PBEsol ΔSCF on r2SCAN+rVV10 geometries run on bare W(110) surface, surface W atom (bonded to 10 W, and to 3 C of the adsorbate; 0.1 Å above the adsorbate-free surface's top heavy atom) beside intact adsorbed benzaldehyde, coverage 0.88 per nm² (remark: its lab check passed, but had no case like this) finished: core-level W 4f7/2 binding energy (from the Fermi level, calibrated to one measured line) = 31.27 eV, core-level W 4f7/2 binding-energy shift (relative to the substrate's own line) = -0.12 eV